First-principles data

orthorhombic CsGe$_{3}$P$_{3}$ in #26; PBE; directionally averaged hole effective mass (harmonic mean): 0.934 m0
trigonal YGaAlN$_{3}$ in #156; r2SCAN; directionally averaged hole effective mass (harmonic mean): 0.588 m0